Calculated properties

1. hexagonal CdS, Sb_Cd: r²SCAN+rVV10 d_min(Sb–S), q = +3 2.37 Å, Δr(Sb) from the lattice site, q = +3 0.02 Å
2. Zn4SeS3 (P-43m), Sb on Se's site, an ordered alloy: r2SCAN d_min(Sb–S), q = +5 2.46 Å, Δr(Sb) from the lattice site, q = +5 1.90 Å, d_min(Sb–Zn), q = 0 2.51 Å, Δr(Sb) from the lattice site, q = 0 0.04 Å
3. 2H-WS₂ (P6₃/mmc), Sb_W: HSE06 d_min(Sb–S), q = 0 2.47 Å, Δr(Sb) from the lattice site, q = 0 0.14 Å, d_min(Sb–S), q = -1 2.48 Å, Δr(Sb) from the lattice site, q = -1 0.11 Å, d_min(Sb–S), q = -2 2.54 Å, Δr(Sb) from the lattice site, q = -2 0.04 Å